First-principles data

| Crystal | Case | Functional | Remark | Result |
|---|---|---|---|---|
| the reactant complex of the gas-phase reaction MoO2Br2 + HOSiH2OSiH2OH → MoO(OSiH2OSiH2OH)(OH)Br2 | singlet; second reactant: a molecular model of a pair of neighbouring silanols; surface modeled: silica | ωB97M-V//ωB97X-D3(BJ) | not checked against measurements | relative enthalpy at 298 K (vs. separated reactants) -47.1 kJ mol⁻¹ |
| gaseous CoCl(tmeda) | name: chloro(tetramethylethylenediamine)cobalt | ωB97X-D3(BJ) | - | ZPE 6.215 eV |
| interstitial N in a stack of monoclinic HfO2(001) between Ti3AlC(001) electrodes | in the electrode's outer plane at interface 1, 7.5×10¹³ per cm² | LAK | one site in one model; not checked against measurements | defect formation energy, EF set by the metal electrode, μ from the total energy of the N2 molecule -2.45 eV |
| α-quartz silicon dioxide | complex formed by a B atom occupying a Si lattice site and Na at an interstitial site, charge 0, C1 symmetry, local vibrational mode: the 3rd highest of 3, in a phonon gap | PBEsol at r2SCAN's lattice | its lab check passed, but had no case like this; may lie within the host's longitudinal optical band | harmonic wavenumber 886 1/cm |
| gas-phase ligand exchange Ru(EtCp)(dmpd) + Al(CH3)3 → Ru(dmpd)(CH3) + Al(EtCp)(CH3)2 | dmpd: 2,4-dimethylpentadienyl | PW6B95-D3(BJ)//ωB97X-D3(BJ) | not checked against measurements | enthalpy of reaction at 298 K 232.4 kJ mol⁻¹ |
| amorphous Al2O3 with 7.2 OH per nm² | reaction O-H* + MoOCl4 → O-MoOCl3* + HCl at a full inhibitor layer of aniline (bound by aniline + OH* → C6H6N* + H2O; 4.5 per nm²), 1.11 nm² cell | rev-vdW-DF2//r2SCAN+rVV10 | not checked against measurements; one patch of a glass that a learned potential made; the slab has a lower form | reaction energy between isolated reactants and isolated products 2.18 eV |
| SiMe3F adsorbed on bare Ru(0001) | coverage 0.99 per nm², intact | vdW-DF2 | the same calculation in r2SCAN+rVV10 missed its lab check; at best metastable, as a reacted form is lower in r2SCAN+rVV10 | adsorption energy, negative when adsorption is favourable -0.42 eV |
| amorphous HfO2 surface with an OH density of 6.7 nm⁻² | HfCl4 adsorbed on a full inhibitor layer of butylamine (bound by BuNH2 + OH* → C4H10N* + H2O; 4.2 per nm²), 1.19 nm² cell | rev-vdW-DF2//r2SCAN+rVV10 | not checked against measurements; it binds more strongly between the inhibitors; one patch of a glass that a learned potential made | energy change on adsorption of the intact molecule (negative if bound) -0.48 eV |
| rock-salt Zn0.67Mg0.33O with 2.08% Ti substitution and 2.08% compensating cation vacancies (both per cation site) | stress-free, one quasi-random Zn30Mg16TiO48 cell | r2SCAN | the same calculation in r2SCAN+rVV10 missed its lab check | E − Ewz 28.9 meV per formula unit |
| L12 Al3Sc(111) / about 10 Å of melt-quenched TaN / L12 Al3Sc(111) junction | mean of 3 small samples, listed from the bottom up, close-packed rows parallel, the two leads twinned | r2SCAN + Landauer transport | this method missed its lab check on sharp joins of pure metals; a learned potential made the glass; the film has reacted with the leads | areal resistance 6.22 fΩ m² |
| amorphous In-Ga-Zn oxide (In:Ga:Zn = 2:1:3) | O atom (bonded to 2 In and 2 Ga; 2.54 Å from the defect) at interstitial H (charge -1; as a hydroxyl; nearest metals Zn at 2.4 Å, Ga at 2.5 Å, In at 2.7 Å, In at 2.7 Å and In at 2.7 Å) | r2SCAN | such values missed their lab check; a learned potential made the glass; metals trap two of the electrons, and in HSE06 such forms are almost never as stable as charge +1; includes a lasting rearrangement of the glass | ¹⁷O NMR quadrupolar coupling parameter C_Q 1.83 MHz; asymmetry parameter η of the electric field gradient tensor 0.63 |
| amorphous phase of In-Ga-Zn-O with 1:2:1 cation stoichiometry | O atom (bonded to 2 Ga and 1 Zn; 2.58 Å from the defect) at interstitial H (charge +1; as a hydroxyl; nearest metals Zn at 2.5 Å, Zn at 2.5 Å, Zn at 2.5 Å, Ga at 3.2 Å and Ga at 3.2 Å) | LAK on r2SCAN geometries | such values missed their lab check; a learned potential made the glass | ¹⁷O NMR quadrupolar coupling parameter C_Q 4.58 MHz |
| amorphous TiO2 with 4.1 OH per nm² | reaction MoO2Cl2 → MoO2Cl* + Cl*, 1.46 nm² cell, gas at 10 Pa | transition-state theory on r2SCAN+rVV10 | this method missed its lab check on sticking probabilities; one patch of a glass that a learned potential made; the product can fall back, so it assumes a further step that takes 1 s; with estimated vibrations | base-10 logarithm of the per-site net rate in s⁻¹ at 150 °C, assuming no competing reactions -1.1; base-10 logarithm of the per-site net rate in s⁻¹ at 250 °C, assuming no competing reactions -2.9; base-10 logarithm of the per-site net rate in s⁻¹ at 350 °C, assuming no competing reactions -4.7; base-10 logarithm of the per-site net rate in s⁻¹ at 450 °C, assuming no competing reactions -5.9 |
| thermal CoSi ALD on Co/Si-terminated CoSi(100) using the pulse sequence Co(iPr-dad)2/Si2Cl6/H2 | doses: 10 Pa for 2 s then 100 Pa for 10 s then 100 Pa for 10 s, with 5 s purges, iPr-dad: 1,4-diisopropyl-1,4-diazabutadiene | a mean-field microkinetic model on optB88-vdW//rev-vdW-DF2 (worse than guessing on published processes) | this model missed its lab check; growth from the precursor alone may be false; the model has no sink for the precursor's carbon, so any that stays limits growth; some by-products' volatility is assumed; no growth of CoSi, with solid Si3N4 favoured; that may be false, as this functional puts deposition too far uphill; not yet steady | net Co growth per cycle at 100 °C 0.041 atoms/nm²; net Si growth per cycle at 100 °C 0.027 atoms/nm² |
| aqueous-phase rupture of the Si–O linkage in Si(OSiH3)F2-OSiH3, a cluster mimicking SiO2, by a pair of HF molecules | 3 further explicit waters, etchant at 1 mol/L, its parts already together, associative path | ωB97M-V/SMD//B3LYP-D4 | this method missed its lab check; the change with temperature is unreliable | Gibbs free energy barrier at 80 °C (largest rise from the reactants or any preceding minimum) 58.6 kJ mol⁻¹; decadic logarithm of the Eyring–Polanyi rate per bond in s⁻¹ at 80 °C with the pre-formed etchant complex at 1 mol dm⁻³ 4.2 |
| Nb_6 cluster on monolayer WSe2 | lowest form found, unreacted with the surface | rev-vdW-DF2 | the same calculation in r2SCAN+rVV10 missed its lab check | island binding energy per atom with respect to well-separated adatoms (> 0 if bound) 2.95 eV; reaction energy for cluster(N) → cluster(N−1) + isolated adatom, all adsorbed 3.78 eV; E_f/atom, referenced to the bulk metal 2.41 eV; energy to split into supported clusters of 4 and 2 atoms 5.12 eV; energy to split into supported clusters of 3 and 3 atoms 5.01 eV |